First-principles data

Co at the Σ9 (114)[1-10] symmetric tilt grain boundary in bcc W, on W sites, solute coverage 2.35 atoms/nm² by r2SCAN => closest Co-W approach 2.47 Å, Bader charge of the Co solute -0.59 e, segregation-induced normal expansion of the grain boundary, relative to the undecorated boundary -0.19 Å